Computed values

Crystal, System, Functional, Remark, Shortest Cl-W bond length between adsorbate and surface [Å], Largest Δd(Si-Cl) on adsorption [Å], Largest Δd(C-H) on adsorption [Å]
"SiMe3Cl adsorbed on bare tetragonal W2N(001), of the β-Mo2N type", "coverage 0.68 per nm², intact", r2SCAN+rVV10, "the surface is metastable, as it has a lower form; at best metastable, as a reacted form is lower in r2SCAN+rVV10", 2.62, 0.057, 0.017